Compound & Case & Theory & Remark & Result \\
\hline
amorphous TiO2 with 4.1 OH per nm² & tetrakis(dimethylamido)hafnium adsorbed on a full inhibitor layer of trimethoxy(propyl)silane (bound by Si(nPr)(OMe)3 + H* → SiC5H13O2* + CH4O; 2.0 per nm²), 1.46 nm² cell, gas at 10 Pa & transition-state theory on r²SCAN+rVV10 & not checked against measurements; one patch of a glass that a learned potential made; with estimated vibrations & log10 of the equilibrium site occupancy (fraction of sites) by the intact molecule at 250 °C, neglecting reactions -7.5 \\
a-SiO$_2$ with a surface OH coverage of 4.1 per nm² & bis(ethylcyclopentadienyl)ruthenium adsorbed on a full inhibitor layer of pivalic acid (bound by tBuCOOH + OH* → C5H9O2* + H2O; 2.8 per nm²), less one molecule per cell,, in-plane cell area 1.45 nm², pressure of the gas 10 Pa & transition-state theory on ωB97M-V//r²SCAN+rVV10 & not checked against measurements; one patch of a glass that a learned potential made; the slab has a lower form; with estimated vibrations & log10 of the equilibrium site occupancy (fraction of sites) by the intact molecule at 250 °C, neglecting reactions -4.8 \\
bare TiN(100) slab & bis(ethylcyclopentadienyl)ruthenium adsorbed on a full inhibitor layer of dichlorodimethylsilane (bound by SiMe2Cl2 → SiC2H6Cl* + Cl*; 1.7 per nm²), in-plane cell area 1.78 nm², pressure of the gas 10 Pa & transition-state theory on optB88-vdW//r²SCAN+rVV10 & not checked against measurements; with estimated vibrations & log10 of the equilibrium site occupancy (fraction of sites) by the intact molecule at 250 °C, neglecting reactions -4.0 \\
a-InGaZnO$_4$ with a surface OH coverage of 6.9 per nm² & HfCl4 adsorbed on a full inhibitor layer of butanethiol (bound by BuSH + OH* → C4H9S* + H2O; 5.2 per nm²), in-plane cell area 1.16 nm², pressure of the gas 10 Pa & transition-state theory on optB88-vdW//r²SCAN+rVV10 & not checked against measurements; one patch of a glass that a learned potential made; the slab has a lower form; with estimated vibrations & log10 of the equilibrium site occupancy (fraction of sites) by the intact molecule at 250 °C, neglecting reactions -10.1 \\
disordered RuO$_2$/Ru(0001) with 3.8 OH nm⁻², a stand-in for ruthenium's native oxide & aniline adsorbed, in-plane cell area 1.57 nm², pressure of the gas 10 Pa & transition-state theory on optB88-vdW//r²SCAN+rVV10 & not checked against measurements; its electronic state is in doubt; one patch of a glass that a learned potential made & log10 of the equilibrium site occupancy (fraction of sites) by the intact molecule at 250 °C, neglecting reactions 0.0 \\
hydroxylated monoclinic HfO2(-111), with 2.3 terminal OH and 2.3 bridging OH per nm² & (dimethylamino)trimethylsilane adsorbed, 1.31 nm² cell, gas at 10 Pa & transition-state theory on optB88-vdW//r²SCAN+rVV10 & not checked against measurements & log10 of the equilibrium site occupancy (fraction of sites) by the intact molecule at 250 °C, neglecting reactions -5.2 \\
hydroxylated monoclinic ZrO2(-111), with 4.5 bridging OH per nm² & tricarbonyl(trimethylenemethane)ruthenium adsorbed on a full inhibitor layer of bis(dimethylamino)dimethylsilane (bound by SiMe2(NMe2)2 + H* → SiC4H12N* + C2H7N; 2.3 per nm²), less one molecule per cell,, 1.33 nm² cell, gas at 10 Pa & transition-state theory on optB88-vdW//r²SCAN+rVV10 & not checked against measurements; with estimated vibrations & log10 of the equilibrium site occupancy (fraction of sites) by the intact molecule at 250 °C, neglecting reactions -2.7 \\
clean W(110) & (benzene)(1,3-cyclohexadiene)ruthenium adsorbed, in-plane cell area 1.13 nm², pressure of the gas 10 Pa & transition-state theory on r²SCAN+rVV10 & crowded by its periodic images; the adsorbed molecule has a nearly broken bond & log10 of the equilibrium site occupancy (fraction of sites) by the intact molecule at 250 °C, neglecting reactions 0.0 \\
amorphous Si3N4 with 4.3 NH2 and 4.3 NH per nm² & RuO4 adsorbed on a full inhibitor layer of 2,2,6,6-tetramethyl-3,5-heptanedione (enol) (bound by Hthd + NH2* → C11H19O2* + NH3; 1.7 per nm²), less one molecule per cell,, 1.16 nm² cell, gas at 10 Pa & transition-state theory on optB88-vdW//r²SCAN+rVV10 & not checked against measurements; one patch of a glass that a learned potential made; the reference layer relaxed to a lower form; the slab has a lower form; with estimated vibrations & log10 of the equilibrium site occupancy (fraction of sites) by the intact molecule at 250 °C, neglecting reactions -3.6 \\
clean Mo(110) & pivalic acid adsorbed, in-plane cell area 1.12 nm², pressure of the gas 10 Pa & transition-state theory on optB88-vdW//r²SCAN+rVV10 & not checked against measurements & log10 of the equilibrium site occupancy (fraction of sites) by the intact molecule at 250 °C, neglecting reactions 0.0 \\
clean Ru(0001) & HfCl4 adsorbed on a full inhibitor layer of aniline (bound by aniline → C6H6N* + ½ H2; 1.9 per nm²), in-plane cell area 1.57 nm², pressure of the gas 10 Pa & transition-state theory on optB88-vdW//r²SCAN+rVV10 & not checked against measurements; with estimated vibrations & log10 of the equilibrium site occupancy (fraction of sites) by the intact molecule at 250 °C, neglecting reactions 0.0 \\
a-Ta$_2$O$_5$ with a surface OH coverage of 4.7 per nm² & MoO2Cl2 adsorbed on a full inhibitor layer of butylphosphonic acid (bound by BuPO3H2 + OH* → PC4H10O3* + H2O; 4.7 per nm²), less one molecule per cell,, in-plane cell area 1.27 nm², pressure of the gas 10 Pa & transition-state theory on ωB97M-V//r²SCAN+rVV10 & not checked against measurements; one patch of a glass that a learned potential made; the reference layer relaxed to a lower form; the slab has a lower form; with estimated vibrations & log10 of the equilibrium site occupancy (fraction of sites) by the intact molecule at 400 °C, neglecting reactions -4.1 \\